[r²SCAN with the coupling to phonons] Pd₅Te (C2/m): Sommerfeld coefficient γ in r2SCAN = 9.65 mJ/(mol K²)
[r²SCAN with the coupling to phonons] Hf₂TiNbGa₂ (P4̄m2): Sommerfeld coefficient γ in r2SCAN = 16.15 mJ/(mol K²)
[r²SCAN with the coupling to phonons] NiPtSi2 (P21/m): Sommerfeld coefficient γ in r2SCAN = 5.39 mJ/(mol K²)
[r²SCAN with the coupling to phonons] Hf₃TiC₄ (Pm3̄m): Sommerfeld coefficient γ in r2SCAN = 2.63 mJ/(mol K²)
[r²SCAN with the coupling to phonons] La₃Rh₄Zn₄ (Immm): Sommerfeld coefficient γ in r2SCAN = 19.98 mJ/(mol K²)